formula, space group, theory, result
Pb3Po2Se, P-3m1, derived from perturbation theory for the dielectric response (r2SCAN), largest principal refractive index 5.32; average Pb BEC 5.94 e
MoO3 (molybdic oxide), C2, derived from perturbation theory for the dielectric response (r2SCAN), largest principal refractive index 2.67; maximum principal-axis Born charge Z* for Mo 10.75 e
hexagonal GST124, R-3m, derived from perturbation theory for the dielectric response (r2SCAN), largest principal refractive index 7.06; average Sb BEC 7.67 e
NaScTe2, R-3m, derived from perturbation theory for the dielectric response (r2SCAN), largest principal refractive index 3.01; maximum principal-axis Born charge Z* for Sc 4.52 e
PdP4S5, Cm, derived from perturbation theory for the dielectric response (r2SCAN), largest principal refractive index 2.79; average Pd BEC -2.10 e
TaNCl2, Imm2, derived from perturbation theory for the dielectric response (r2SCAN), largest principal refractive index 2.97; maximum principal-axis Born charge Z* for Ta 6.41 e
Ra2ZrSe4, Pbam, derived from perturbation theory for the dielectric response (r2SCAN), largest principal refractive index 2.67; maximum principal-axis Born charge Z* for Zr 7.62 e
VO2(OH) (metavanadic acid), Cc, derived from perturbation theory for the dielectric response (r2SCAN), largest principal refractive index 2.59; maximum principal-axis Born charge Z* for V 7.46 e
Pb2PoSe, R-3m, derived from perturbation theory for the dielectric response (r2SCAN), largest principal refractive index 5.06; average Pb BEC 5.63 e
ZrOF2·3H2O, Cmcm, derived from perturbation theory for the dielectric response (r2SCAN), largest principal refractive index 1.79; maximum principal-axis Born charge Z* for Zr 7.67 e
CaPbTe2, P4/mmm, derived from perturbation theory for the dielectric response (r2SCAN), largest principal refractive index 3.71; average Pb BEC 5.48 e
BiSeI (bismuth selenoiodide), Pnma, derived from perturbation theory for the dielectric response (r2SCAN), largest principal refractive index 3.37; average Bi BEC 4.19 e
alpha-zirconium nitride iodide, Pmmn, derived from perturbation theory for the dielectric response (r2SCAN), largest principal refractive index 2.69; maximum principal-axis Born charge Z* for Zr 6.43 e
demicheleite-(Cl) (BiSCl), Pnma, derived from perturbation theory for the dielectric response (r2SCAN), largest principal refractive index 2.82; average Bi BEC 4.13 e
ZrCl4 (zirconium(IV) chloride), P21/c, derived from perturbation theory for the dielectric response (r2SCAN), largest principal refractive index 1.94; maximum principal-axis Born charge Z* for Zr 5.31 e
LiBi2InTe4, R-3m, derived from perturbation theory for the dielectric response (r2SCAN), largest principal refractive index 5.48; average In BEC 2.49 e
Hf3Cl10, P-1, derived from perturbation theory for the dielectric response (r2SCAN), largest principal refractive index 2.54; maximum principal-axis Born charge Z* for Hf 7.59 e
TlCa2BiTe4, Cmmm, derived from perturbation theory for the dielectric response (r2SCAN), largest principal refractive index 3.94; average Tl BEC 2.98 e
BiSeCl (bismuth selenochloride), Pnma, derived from perturbation theory for the dielectric response (r2SCAN), largest principal refractive index 3.17; average Bi BEC 4.08 e
PbBi2Te2Se2, R-3m, derived from perturbation theory for the dielectric response (r2SCAN), largest principal refractive index 4.54; average Pb BEC 4.78 e
BiInTe3, R-3m, derived from perturbation theory for the dielectric response (r2SCAN), largest principal refractive index 4.63; average In BEC 4.73 e
TaSF3, Immm, derived from perturbation theory for the dielectric response (r2SCAN), largest principal refractive index 4.37; maximum principal-axis Born charge Z* for Ta 17.10 e
demicheleite-(Br) (bismuth sulfide bromide), -, derived from perturbation theory for the dielectric response (r2SCAN), largest principal refractive index 2.99; average Bi BEC 4.24 e
thallium indium disulfide-II, R-3m, derived from perturbation theory for the dielectric response (r2SCAN), largest principal refractive index 3.24; average In BEC 4.05 e
WOBr3, Immm, derived from perturbation theory for the dielectric response (r2SCAN), largest principal refractive index 2.82; maximum principal-axis Born charge Z* for W 11.73 e
Co3InSnS2, R-3m, derived from perturbation theory for the dielectric response (r2SCAN), largest principal refractive index 6.04; average In BEC 3.29 e
ZrNBr, R-3m, derived from perturbation theory for the dielectric response (r2SCAN), largest principal refractive index 2.48; maximum principal-axis Born charge Z* for Zr 5.10 e
chalcopyrite lithium indium telluride, I-42d, derived from perturbation theory for the dielectric response (r2SCAN), largest principal refractive index 2.59; average In BEC 2.68 e
Pb2HfS4, Cmce, derived from perturbation theory for the dielectric response (r2SCAN), largest principal refractive index 3.25; average Pb BEC 3.86 e
TlTaOI4, C2/m, derived from perturbation theory for the dielectric response (r2SCAN), largest principal refractive index 2.90; maximum principal-axis Born charge Z* for Ta 9.85 e
α-MoO3·H2O, -, derived from perturbation theory for the dielectric response (r2SCAN), largest principal refractive index 2.01; maximum principal-axis Born charge Z* for Mo 7.11 e
ScTeCl, Pmmn, derived from perturbation theory for the dielectric response (r2SCAN), largest principal refractive index 3.02; maximum principal-axis Born charge Z* for Sc 5.18 e